First-principles data

InAs (F-43m), interstitial lithium atom at a (110)-oriented antiphase boundary, after a lateral shift from the ideal structure, charge state +1 / PBEsol on r2SCAN geometries (remark: not checked against measurements) / segregation energy (on the lowest site in the fault, negative if bound): 0.133 eV / segregation energy (on the lowest site near the fault, negative if bound): -0.027 eV
Al3Sc (Pm-3m), Cr substituting for Sc at the (111) coherent twin boundary / PBEsol on r2SCAN geometries (remark: not checked against measurements; the reference site may not be converged) / segregation energy (on the site nearest the fault plane, negative if bound): -0.018 eV / segregation energy (on the lowest site near the fault, negative if bound): -0.085 eV
Si (Fd-3m), interstitial gold at an extrinsic stacking fault (ESF) on the (111) plane, q = +1 / HSE06 on r2SCAN geometries (VASP) (remark: not checked against measurements) / segregation energy (on the lowest site in or beside the fault, negative if bound): -0.124 eV
AlN (P63mc), Sn_Al at the PSF on the (11-20) plane, 1/2[1-101] shift, net charge +1 in units of the elementary charge / HSE06 on r2SCAN geometries (remark: not checked against measurements) / segregation energy (on the site nearest the fault plane, negative if bound): -0.050 eV
silver incorporated at one Si lattice site 1.5 Å beneath the IrSi(011) surface (Si-terminated), cell edges b₀ < a₀ < c₀ / r2SCAN+rVV10 on rescaled rev-vdW-DF2 geometries (remark: the same calculation in rev-vdW-DF2 missed its lab check on pure metals; metastable, as the impurity lies lower away from the site; reference state: a whole plane shifted sideways, so it may depend on the slab's size) / segregation energy (from the like site 4.5 Å deep, negative if this site is favored): -0.17 eV
Ru (Fm-3m), Ta substituting for Ru at the (111) coherent twin boundary / PBEsol on r2SCAN geometries (remark: not checked against measurements) / segregation energy (on the site nearest the fault plane, negative if bound): 0.086 eV / segregation energy (on the lowest site near the fault, negative if bound): -0.057 eV
As_Si defect 3.0 Å beneath the Co/Si-terminated (100) surface of CoSi / BEEF-vdW on rescaled rev-vdW-DF2 geometries (remark: the same calculation in rev-vdW-DF2 missed its lab check on pure metals) / segregation energy (from the like site 4.4 Å deep, negative if this site is favored): -0.08 eV
Ge (Fd-3m), Pb on Ge's site at the extrinsic stacking fault on (111), charge 0 / r2SCAN (VASP) (remark: not checked against measurements) / segregation energy (on the site nearest the fault plane, negative if bound): -0.003 eV / segregation energy (on the lowest site near the fault, negative if bound): -0.048 eV / change in the fault energy per 1% of sites (estimated for a dilute random solution): -0.9 mJ/m²